When an O atom (bonded to 3 In and 1 Zn; 3.60 Å from the defect) at an O vacancy (charge 0; the missing O was bonded to 3 In and 1 Zn; nearest metals Zn at 1.6 Å, In at 2.0 Å, In at 2.2 Å, In at 2.4 Å and In at 3.6 Å) in amorphous In-Ga-Zn oxide (In:Ga:Zn = 5:1:3) is calculated with HSE06 on r2SCAN geometries (remark: such values missed their lab check; a learned potential made the glass; it may ionize in a larger cell), the ¹⁷O QCC (C_Q) is -2.78 MHz.
When an O atom (bonded to 1 In and 3 Zn; 2.68 Å from the defect) at an O vacancy (charge 0; the missing O was bonded to 3 In; nearest metals In at 1.5 Å, In at 2.1 Å, In at 2.5 Å, Zn at 2.8 Å and Zn at 3.3 Å) in non-crystalline In–Ga–Zn oxide with [In]:[Ga]:[Zn] = 4:2:3 is calculated with DFT-r2SCAN (remark: such values missed their lab check; a learned potential made the glass), the ¹⁷O QCC (C_Q) is 0.97 MHz and the electric-field-gradient (EFG) asymmetry η is 0.82.
We ran HSE06 on r2SCAN geometries on an O atom (bonded to 2 In and 2 Zn; 3.57 Å from the defect) at an O vacancy holding one H (charge +1; as H on metal; the missing O was bonded to 4 In; nearest metals In at 2.1 Å, In at 2.1 Å, In at 2.4 Å, In at 2.5 Å and In at 3.6 Å) in amorphous In-Zn mixed oxide with a molar In-to-Zn ratio of 1:1 (remark: such values missed their lab check; a learned potential made the glass; the sign means little, as η is near 1) and found that its ¹⁷O QCC (C_Q) is 3.42 MHz.
When an O atom (bonded to 1 In, 1 Ga and 1 Zn; to 2 In, 1 Ga and 1 Zn without the defect; 2.63 Å from the defect) at an O vacancy holding two H (charge +2; as one H on metal and a hydroxyl; the missing O was bonded to 2 In and 2 Zn; nearest metals Zn at 1.9 Å, Zn at 2.0 Å, In at 2.3 Å, In at 2.7 Å and Ga at 3.5 Å) in a-InGaZnO4 at a low density of 5.24 g/cm³ is calculated with HSE06 on r2SCAN geometries (remark: such values missed their lab check; a learned potential made the glass), the ¹⁷O QCC (C_Q) is 4.00 MHz.
We ran HSE06 on r2SCAN geometries on an O atom (bonded to 3 Ga at 1.85 to 1.87 Å) in Ga2O3 with an amorphous structure (defect-free, quenched sample 2) (remark: such values missed their lab check; a learned potential made the glass) and found that its ¹⁷O QCC (C_Q) is 6.03 MHz.
We ran HSE06 on r2SCAN geometries on an O atom (bonded to 3 In and 1 Ga; 2.97 Å from the defect) at an O vacancy holding two H (charge 0; as two H on metals; the missing O was bonded to 2 In and 2 Zn; nearest metals Zn at 1.9 Å, In at 2.2 Å, Zn at 2.5 Å, In at 2.5 Å and Zn at 3.0 Å) in non-crystalline In–Ga–Zn oxide with [In]:[Ga]:[Zn] = 3:1:1 (remark: such values missed their lab check; a learned potential made the glass) and found that its ¹⁷O QCC (C_Q) is -1.36 MHz.
We ran LAK on r2SCAN geometries on an O atom (bonded to 4 Zn at 1.96 to 2.08 Å) in amorphous In-Zn oxide (In:Zn = 1:5) (defect-free, quenched sample 2) (remark: such values missed their lab check; a learned potential made the glass; the sign means little, as η is near 1) and found that its ¹⁷O QCC (C_Q) is 2.06 MHz.
We ran HSE06 on r2SCAN geometries on an O atom (bonded to 1 In, 1 Ga and 1 Zn; to 1 In, 2 Ga and 1 Zn without the defect; 1.58 Å from the defect) at an O vacancy holding two H (charge +2; as one H on metal and a hydroxyl; the missing O was bonded to 2 In, 1 Ga and 1 Zn; nearest metals Zn at 1.9 Å, In at 2.2 Å, Ga at 2.4 Å, In at 2.6 Å and Zn at 3.2 Å) in non-crystalline In–Ga–Zn oxide with [In]:[Ga]:[Zn] = 2:1:2 (remark: such values missed their lab check; a learned potential made the glass) and found that its ¹⁷O QCC (C_Q) is -3.70 MHz.
When an O atom (bonded to 3 Ga and 1 Zn; 3.21 Å from the defect) at interstitial H (charge +1; as a hydroxyl; nearest metals Zn at 2.4 Å, Zn at 2.5 Å, In at 2.6 Å, Ga at 2.6 Å and In at 2.7 Å) in non-crystalline In–Ga–Zn oxide with [In]:[Ga]:[Zn] = 1:3:2 is calculated with DFT-r2SCAN (remark: such values missed their lab check; a learned potential made the glass), the ¹⁷O QCC (C_Q) is 2.02 MHz and the electric-field-gradient (EFG) asymmetry η is 0.89.
When an O atom (bonded to 1 In, 1 Ga and 1 Zn; 2.88 Å from the defect) at interstitial H (charge -1; as a hydroxyl; nearest metals Zn at 2.4 Å, Zn at 2.5 Å, In at 2.8 Å, In at 2.9 Å and In at 2.9 Å) in non-crystalline In–Ga–Zn oxide with [In]:[Ga]:[Zn] = 2:2:1 is calculated with HSE06 on r2SCAN geometries (remark: such values missed their lab check; a learned potential made the glass; metals trap two of the electrons, and in HSE06 such forms are almost never as stable as charge +1; includes a lasting rearrangement of the glass), the ¹⁷O QCC (C_Q) is 5.67 MHz.
When an O atom (bonded to 2 In, 1 Ga and 1 Zn; 3.82 Å from the defect) at an O vacancy holding two H (charge 0; as two H on metals; the missing O was bonded to 3 In and 1 Zn; nearest metals In at 2.1 Å, Zn at 2.3 Å, In at 2.5 Å, In at 2.6 Å and Zn at 3.4 Å) in non-crystalline In–Ga–Zn oxide with [In]:[Ga]:[Zn] = 1:1:2 is calculated with LAK on r2SCAN geometries (remark: such values missed their lab check; a learned potential made the glass; includes a lasting rearrangement of the glass), the ¹⁷O QCC (C_Q) is -2.99 MHz.
When an O atom (bonded to 3 In; to 4 In without the defect; 2.42 Å from the defect) at an O vacancy holding two H (charge 0; as two H on metals; the missing O was bonded to 4 In; nearest metals In at 1.8 Å, In at 2.4 Å, In at 2.5 Å, In at 3.1 Å and In at 3.7 Å) in In2O3 with an amorphous structure is calculated with DFT-r2SCAN (remark: such values missed their lab check; a learned potential made the glass), the ¹⁷O QCC (C_Q) is 5.52 MHz and the electric-field-gradient (EFG) asymmetry η is 0.30.
When an O atom (bonded to 2 In and 1 Ga; 3.41 Å from the defect) at interstitial H (charge -1; as a hydroxyl; nearest metals Ga at 2.3 Å, In at 2.5 Å, In at 2.8 Å, In at 3.1 Å and In at 3.4 Å) in amorphous In-Ga mixed oxide with a molar In-to-Ga ratio of 1:1 is calculated with LAK on r2SCAN geometries (remark: such values missed their lab check; a learned potential made the glass; metals trap two of the electrons, and in HSE06 such forms are almost never as stable as charge +1; includes a lasting rearrangement of the glass), the ¹⁷O QCC (C_Q) is 4.25 MHz.
When an O atom (bonded to 1 In, 1 Ga and 2 Zn; 2.85 Å from the defect) at an O vacancy holding two H (charge +2; as one H on metal and a hydroxyl; the missing O was bonded to 2 In and 2 Zn; nearest metals Zn at 1.9 Å, In at 2.2 Å, In at 2.2 Å, Zn at 2.6 Å and Zn at 3.5 Å) in amorphous In-Ga-Zn oxide (In:Ga:Zn = 2:1:1) is calculated with HSE06 on r2SCAN geometries (remark: such values missed their lab check; a learned potential made the glass), the ¹⁷O QCC (C_Q) is -2.59 MHz.
We ran DFT-r2SCAN on an O atom (bonded to 1 In, 1 Ga and 1 Zn at 1.84 to 2.22 Å) in non-crystalline In–Ga–Zn oxide with [In]:[Ga]:[Zn] = 2:3:1 (defect-free, quenched sample 1) (remark: such values missed their lab check; a learned potential made the glass) and found that its ¹⁷O QCC (C_Q) is 5.03 MHz and its electric-field-gradient (EFG) asymmetry η is 0.52.
When an O atom (bonded to 2 Ga and 2 Zn; 2.92 Å from the defect) at interstitial H (charge +1; as a hydroxyl; nearest metals Ga at 2.3 Å, Zn at 2.5 Å, Ga at 2.5 Å, Ga at 2.5 Å and Zn at 2.8 Å) in non-crystalline In–Ga–Zn oxide with [In]:[Ga]:[Zn] = 1:4:1 is calculated with HSE06 on r2SCAN geometries (remark: such values missed their lab check; a learned potential made the glass), the ¹⁷O QCC (C_Q) is -2.99 MHz.
We ran LAK on r2SCAN geometries on an O atom (bonded to 1 Ga and 2 Zn at 1.82 to 1.94 Å) in amorphous In-Ga-Zn oxide (In:Ga:Zn = 1:3:6) (defect-free, quenched sample 4) (remark: such values missed their lab check; a learned potential made the glass) and found that its ¹⁷O QCC (C_Q) is 4.39 MHz.
We ran HSE06 on r2SCAN geometries on an O atom (bonded to 2 In and 2 Zn; 3.81 Å from the defect) at an O vacancy holding two H (charge +2; as one H on metal and a hydroxyl; the missing O was bonded to 2 In and 2 Zn; nearest metals Zn at 1.8 Å, Zn at 2.3 Å, In at 2.5 Å, In at 2.6 Å and Zn at 2.8 Å) in amorphous In-Zn mixed oxide with a molar In-to-Zn ratio of 1:3 (remark: such values missed their lab check; a learned potential made the glass) and found that its ¹⁷O QCC (C_Q) is 2.15 MHz.
We ran LAK on r2SCAN geometries on an O atom (bonded to 3 Ga at 1.78 to 1.93 Å) in amorphous Ga-Zn mixed oxide with a molar Ga-to-Zn ratio of 2:1 (defect-free, quenched sample 1) (remark: such values missed their lab check; a learned potential made the glass) and found that its ¹⁷O QCC (C_Q) is 4.86 MHz.
When an O atom (bonded to 3 Ga; to 4 Ga without the defect; 3.15 Å from the defect) at an O vacancy holding two H (charge 0; as two H on metals; the missing O was bonded to 1 In and 3 Ga; nearest metals Ga at 2.1 Å, Ga at 2.1 Å, In at 2.3 Å, Ga at 2.8 Å and In at 3.5 Å) in amorphous In-Ga oxide (In:Ga = 1:5) is calculated with LAK on r2SCAN geometries (remark: such values missed their lab check; a learned potential made the glass), the ¹⁷O QCC (C_Q) is 4.35 MHz.
When an O atom (neighbours Zn at 1.90 Å (which has 4 O), In at 2.11 Å (4 O), In at 2.17 Å (6 O), In at 2.29 Å (5 O); 2.57 Å from the defect) at an O vacancy holding two H (charge 0; as two H on metals; the missing O was bonded to 2 In and 1 Ga; nearest metals Ga at 1.8 Å, In at 2.1 Å, In at 2.4 Å, Ga at 3.4 Å and Zn at 3.5 Å) in amorphous In-Ga-Zn oxide (In:Ga:Zn = 3:1:2) is calculated with LAK on r2SCAN geometries (remark: such values missed their lab check; a learned potential made the glass), the ¹⁷O QCC (C_Q) is 1.50 MHz and the electric-field-gradient (EFG) asymmetry η is 0.56.
When an O atom (bonded to 4 In at 2.12 to 2.56 Å) in amorphous In-Ga-Zn oxide (In:Ga:Zn = 10:1:1) (defect-free, quenched sample 3) is calculated with DFT-r2SCAN (remark: such values missed their lab check; a learned potential made the glass; the sign means little, as η is near 1), the ¹⁷O QCC (C_Q) is -3.47 MHz and the electric-field-gradient (EFG) asymmetry η is 0.98.
When an O atom (bonded to 2 Ga at 1.79 Å) in amorphous Ga-Zn mixed oxide with a molar Ga-to-Zn ratio of 5:1 (defect-free, quenched sample 2) is calculated with r2SCAN with semicore states (remark: such values missed their lab check; a learned potential made the glass), the ¹⁷O QCC (C_Q) is -5.44 MHz.
When an O atom (bonded to 4 Zn; 3.25 Å from the defect) at interstitial H (charge +1; as a hydroxyl; nearest metals Zn at 2.3 Å, Zn at 2.4 Å, Zn at 2.5 Å, Zn at 2.7 Å and Zn at 3.0 Å) in amorphous Ga-Zn oxide (Ga:Zn = 1:5) is calculated with DFT-r2SCAN (remark: such values missed their lab check; a learned potential made the glass; the sign means little, as η is near 1), the ¹⁷O QCC (C_Q) is -1.61 MHz and the electric-field-gradient (EFG) asymmetry η is 1.
We ran HSE06 on r2SCAN geometries on an O atom (neighbours Ga at 1.85 Å (which has 4 O), Zn at 2.03 Å (4 O), In at 2.13 Å (5 O); 3.26 Å from the defect) at an O vacancy (charge +2; the missing O was bonded to 3 In; nearest metals In at 2.3 Å, In at 2.5 Å, In at 3.0 Å, In at 3.2 Å and In at 3.3 Å) in non-crystalline In–Ga–Zn oxide with [In]:[Ga]:[Zn] = 5:1:6 (remark: such values missed their lab check; a learned potential made the glass; includes a lasting rearrangement of the glass) and found that its ¹⁷O QCC (C_Q) is 5.63 MHz and its electric-field-gradient (EFG) asymmetry η is 0.19.
When an O atom (bonded to 3 In and 1 Ga; 3.07 Å from the defect) at interstitial H (charge +1; as a hydroxyl; nearest metals In at 2.4 Å, Ga at 2.6 Å, In at 2.7 Å, In at 2.9 Å and Ga at 3.2 Å) in amorphous In-Ga mixed oxide with a molar In-to-Ga ratio of 3:1 is calculated with DFT-r2SCAN (remark: such values missed their lab check; a learned potential made the glass), the ¹⁷O QCC (C_Q) is 1.07 MHz and the electric-field-gradient (EFG) asymmetry η is 0.24.